Task: estimate the r2SCAN+rVV10 result for a (012) slab of TlGa2I3 (No. 11).
Answer: surface energy 0.23 J/m2